Calculated properties

Within DFT (PBEsol), polar orthorhombic HfO2 whose cation sites are 6.25% La and 6.25% Gd, with 3.12% of the O sites vacant to compensate (at zero stress, single quasirandom Hf28La2Gd2O62 supercell without domain walls, tensor axes: 1 long axis, 3 along P (P = 0 in fluorite)) (remark: not checked against measurements) is found to have a piezoelectric coefficient d33 of -1.4 pm/V, a piezoelectric coefficient d31 of 1.9 pm/V, a piezoelectric coefficient d32 of -2.7 pm/V, a piezoelectric coefficient d15 of 1.7 pm/V, a piezoelectric coefficient d24 of 14.7 pm/V and an effective piezoelectric coefficient d33,f of a clamped film along c of -1.75 pm/V.
Within HSE06 hybrid DFT, Zn and Hf co-doped wurtzite Al0.67Sc0.33N (4.17% and 4.17% of cation sites, respectively) (zero stress, one Al28Sc16Hf2Zn2N48 special quasirandom structure (SQS), single-domain) (remark: the same calculation in r2SCAN+rVV10 missed its lab check) is found to have a piezoelectric coefficient d33 of 28.6 pm/V, a piezoelectric coefficient d31 of -10.2 pm/V, a piezoelectric coefficient d15 of -2.3 pm/V and an effective piezoelectric coefficient d33,f of a clamped film along c of 14.19 pm/V.
Within DFT-LDA, Zn and W co-doped wurtzite AlN (12.5% and 4.17% of cation sites, respectively) (zero stress, one Al40Zn6W2N48 special quasirandom structure (SQS), single-domain) (remark: the same calculation in r2SCAN+rVV10 missed its lab check) is found to have a piezoelectric coefficient d33 of 7.9 pm/V, a piezoelectric coefficient d31 of -3.1 pm/V, a piezoelectric coefficient d15 of -3.4 pm/V and an effective piezoelectric coefficient d33,f of a clamped film along c of 5.63 pm/V.
polar orthorhombic Hf0.5Zr0.5O2 whose cation sites are 12.5% Y and 6.25% Ti, with 3.12% of the O sites vacant to compensate (at zero stress, single quasirandom Hf13Zr13Y4Ti2O62 supercell without domain walls, tensor axes: 1 long axis, 3 along P (P = 0 in fluorite)) was studied in DFT (PBEsol) (remark: not checked against measurements; the polar phase is strongly distorted), where its piezoelectric coefficient d33 equals -1.1 pm/V, its piezoelectric coefficient d31 equals -0.6 pm/V, its piezoelectric coefficient d32 equals -1.0 pm/V, its piezoelectric coefficient d15 equals 0.3 pm/V, its piezoelectric coefficient d24 equals 11.5 pm/V and its effective piezoelectric coefficient d33,f of a clamped film along c equals -1.68 pm/V.